Q: What does HSE06 give for Hf₃V₃Nb₂Co₄ [No. 139]?
A: The calculated energy band gap is 0.00 eV.

Q: What does HSE06 give for a (010) slab of ScAgSe₂ [No. 19] (9.8 Å thick film)?
A: The calculated smallest direct gap is 2.339 eV.

Q: What does HSE06 give for a rhodium substitutional on copper (RhCu) in chalcopyrite CuGaS₂ (1-in-8 replacement) (remark: doubtful: the run may have ended in a false, metastable or unconverged electronic or spin state)?
A: The calculated maximum gap around the Fermi energy is 0.652 eV and the calculated E_LUMO − E_HOMO is 0.000 eV.
As measured, undoped CuGaS2 (I-42d) has a band gap of 2.33 eV.

Task: estimate the HSE06 result for a (110) slab of Hf₂ZrCoCu₂Al₃ [No. 38] (3.7 Å thick film).
Answer: calculated smallest direct gap 0.188 eV

Task: estimate the OFR2 result for NbFe3 [Pm-3m].
Answer: near-Fermi-level density of states (DOS, window half-width ≈ 0.4 eV) 0.975 states/eV per atom, spin polarization near E_F -30.78 % and maximum atom-resolved spin moment 1.123 μB

Q: What does r2SCAN give for La3Ru2Zn9 [C2/m]?
A: The near-Fermi-level density of states (DOS, window half-width ≈ 0.4 eV) is 0.604 states/eV per atom.

Task: estimate the HISS result for the neutral argon interstitial (Arᵢ) in Zr₆MnS₂ [No. 157] (simulation box of 27 atoms) (remark: doubtful).
Answer: total spin moment per cell 5.741 μB

Task: estimate the TM result for a (001) slab of Ru₅AuGa₆ [No. 71] (6.4 Å thick film) (remark: doubtful).
Answer: near-Fermi-level density of states (DOS, window half-width ≈ 0.2 eV) 0.923 states/eV per atom

Q: What does rVV10 give for a zirconium substitutional on titanium (ZrTi) (3-fold site) in ordered TiMoS₃.₅Te₀.₅ [No. 156] (1-in-8 replacement)?
A: The near-Fermi-level density of states (DOS, window half-width ≈ 0.4 eV) is 0.366 states/eV per atom, the spin polarization near E_F is 13.95 %, the total spin moment per cell is 2.725 μB and the maximum atom-resolved spin moment is 0.484 μB.

Q: What does PBEsol give for SrCaAuAg [No. 216]?
A: The near-Fermi-level density of states (DOS, window half-width ≈ 0.2 eV) is 0.685 states/eV per atom, the mean Fermi velocity ⟨v_F⟩ is 6.284 10⁵ m/s, the G_VRH is 17.81 GPa, the Hill-averaged Young's modulus is 47.08 GPa, the c11 is 65.36 GPa and the c12 is 33.25 GPa.

Q: What does r2SCAN give for a (11-20) slab of CoPdCuSn [No. 156] (7.8 Å thick film)?
A: The average nearest-neighbor distance is 2.489 angstrom, the z_max − z_min of the slab's atomic positions is 6.589 angstrom and the shortest interatomic contact is 2.430 angstrom.

Task: estimate the ωB97X result for Lu2Sn2O7 [Fd-3m].
Answer: calculated maximum gap around the Fermi energy 9.563 eV and calculated E_LUMO − E_HOMO 9.563 eV

Task: estimate the HSE06 result for a (101) slab of Au₄Cu [No. 139] (11.3 Å thick film).
Answer: calculated energy band gap 0.00 eV

Q: What does r²SCAN+D3(BJ)+SOC give for a (110) slab of SrCaAuAl [No. 38] (6.2 Å thick film) (remark: doubtful: it includes the strain energy of another functional's geometry)?
A: The surface energy per unit area is 0.78 J/m^2.

Task: estimate the TPSS result for SnSi₁₁ [No. 6].
Answer: calculated maximum gap around the Fermi energy 0.317 eV and calculated E_LUMO − E_HOMO 0.317 eV

Q: What does HISS give for Zr3Fe2Ir [P4/mmm]?
A: The net spin moment is 0.42 μB/atom.

Task: estimate the PBEsol result for Ta₂Ru [No. 123].
Answer: E_f -0.25 eV per atom

Task: estimate the HSE06 result for a (10-10) slab of Cu₂Sb₃ [No. 167] (8.1 Å thick film).
Answer: calculated energy band gap 0.00 eV

Q: What does SevenNet-0 (machine-learned potential) give for FeCoNi2 [P-3m1]?
A: The c44 is 78.12 GPa, the ν_VRH is 0.326, the v_L (polycrystal) is 5.685 km s⁻¹, the transverse sound velocity v_t of the polycrystalline aggregate is 2.891 km s⁻¹ and the θ_D^el is 436.7 K.

Q: What does EAM (force field) give for Pd₄AuCu [No. 123]?
A: The G_VRH is 42.12 GPa, the Hill-averaged Young's modulus is 116.9 GPa, the c11 is 242.3 GPa, the c12 is 121.8 GPa, the c13 is 158.9 GPa and the c33 is 194.0 GPa.

Q: What does rMS-RPBEl give for an aluminum substitutional on niobium (AlNb) in HfNbTe₄ [No. 164] (1-in-4 replacement) (remark: doubtful: it includes the strain energy of another functional's geometry)?
A: The substitution energy E_sub is 0.72 eV.

Q: What does PBEsol give for a lithium substitutional on aluminum (LiAl) in Pd₂Al [No. 62] (1-in-8 replacement)?
A: The length of lattice vector a is 5.364 angstrom, the unit-cell parameter b is 4.056 angstrom, the cell length c is 7.742 angstrom, the doped-site bond distance d_avg, averaged over the 10 nearest neighbours is 2.651 angstrom and the lattice volume change on a per-atom basis is -0.686 %.

Task: estimate the rev-vdW-DF2 result for Sn₂O₃ [No. 148].
Answer: strong-absorption onset (α = 10 μm⁻¹) 2.843 eV, R at 589 nm 18.29 %, 589 nm refractive index 2.494, imaginary part of the refractive index at 589 nm 0.000, 193 nm refractive index 1.849 and imaginary part of the refractive index at 193 nm 1.043

Task: estimate the WC result for a (110) slab of Ni₂GaSi [No. 123] (3.9 Å thick film) (remark: doubtful: it includes the strain energy of another functional's geometry).
Answer: surface energy per unit area 1.38 J/m^2

Q: What does r2SCAN give for a (100) slab of TlIn₄I₅ [No. 71] (4.8 Å thick film)?
A: The calculated smallest direct gap is 3.141 eV.

Task: estimate the PET-OMAD-S (machine-learned potential) result for a (101) slab of tetragonal scheelite BiVO₄ (9.3 Å thick film).
Answer: surface energy per unit area 0.45 J/m^2

Q: What does PET-OMAD-S (machine-learned potential) give for the (110) surface of Ba2CaWO6 [Fm-3m] (11.8 Å film)?
A: The surface energy per unit area is 0.98 J/m^2.

Q: What does r²SCAN+D3(BJ) give for PtSn₂Nb₂S₁₀ [No. 8]?
A: The length of lattice vector a is 22.39 angstrom, the unit-cell parameter b is 3.565 angstrom, the cell length c is 8.580 angstrom, the D_calc is 4.775 g/cc, the average nearest-neighbor distance is 2.426 angstrom and the angle between the a and c axes of the conventional cell is 107.5 degrees.

Task: estimate the r²SCAN+SOC result for the (010) surface of TaPd2 [Immm] (5.8 Å film) (remark: doubtful: it includes the strain energy of another functional's geometry).
Answer: surface energy per unit area 2.66 J/m^2

Q: What does r2SCAN give for an aluminum substitutional on tin (AlSn) (site 2 of 4) in La₃Ru₂Sn₇ [No. 10] (1-in-14 replacement)?
A: The substitution energy E_sub is 0.36 eV.

Task: estimate the revPBE0 result for a phosphorus substitutional on selenium (PSe) (site 6 of 6) in ordered In₀.₂₅Ga₀.₇₅Te₀.₂₅Se₀.₇₅ [No. 1] (1-in-12 replacement) (remark: doubtful).
Answer: calculated maximum gap around the Fermi energy 0.312 eV, calculated E_LUMO − E_HOMO 0.000 eV, total spin moment per cell 0.500 μB and maximum atom-resolved spin moment 0.161 μB

Q: What does rMS-RPBEl give for a (010) slab of Ca₂MgS₃ [No. 71] (13.8 Å thick film) (remark: doubtful: it includes the strain energy of another functional's geometry)?
A: The surface energy per unit area is 0.29 J/m^2.